crystal	case	functional	remark	mean Zn–X distance (X = bonded atom) [angstrom]	Zn-site ECoN	mean Be–X distance (X = bonded atom) [angstrom]	Be-site ECoN
wurtzite-type ZnO supercell (16 f.u.) with 1 Be substituting for Zn	unstressed, space group Pm	r²SCAN+rVV10	not checked against measurements; the wurtzite cell's phonons weren't tested	1.967	4	1.695	4